HSE06 gives Pd2Te3 (Pmmn, #59) a calculated electronic band gap of 0.6 eV. r²SCAN gives CaMgAgGa2 (I-4m2, #119) a reflectivity (450 nm) of 57 %, a reflectivity (550 nm) of 59 %, a reflectivity (633 nm) of 55 % and a reflectivity (650 nm) of 55 %. r2SCAN+rVV10 gives AgCm2Cl8 (C2/m) an absolute local spin moment on Ag including SOC of 0.34 μ_B, a magnitude of the Cm spin magnetic moment with spin-orbit coupling of 6.53 μ_B and a net μ_spin (SOC) of 12.68 μB per formula unit. r²SCAN predicts that Ba2Cd(HPO4)2(H2PO4)2 (P21/c) has an electron effective mass at 22° from the a axis of 0.55 m0, a conduction-band effective mass at 7° from [101] of 0.62 m0 and an electron m* (∥ b) of 0.63 m0. r²SCAN predicts that Y2RhIr3Ga4 (P-4m2, #115) has an Y 4d partial density of states at the Fermi level per eV per Y atom of 0.52, a Rh 4d partial density of states at the Fermi level per eV per Rh atom of 0.24, an Ir 5d partial density of states at the Fermi level per eV per Ir atom of 0.40, a Ga 4s partial density of states at the Fermi level per eV per Ga atom of 0.048 and a Ga 4p partial density of states at the Fermi level per eV per Ga atom of 0.33. r2SCAN+rVV10 shifted to the HSE06 gap gives C12H17ClFNO (P21, #4) a n(0) of 1.68, an optical dielectric constant of 2.81, a real part of the complex refractive index at 589 nm of 1.70, a static electronic birefringence of 0.144, a birefringence Δn at 589 nm of 0.160 and an Abbe's number of 36. r²SCAN predicts that SrRuO3 (P63mc) has a 4d-projected electron count per Ru site in the occupied bands of 6.0, a centroid of the occupied Ru 4d PDOS (E_VBM = 0) of -3.98 eV, a 2p-projected electron count per O site in the occupied bands of 5.0 and a centroid of the occupied O 2p PDOS (E_VBM = 0) of -4.26 eV. r2SCAN+rVV10 gives CsAgNpSe3 (Cmcm, #63) a local magnetic moment on Ag of -0.03 μ_B and a local magnetic moment on Np of 3.10 μ_B.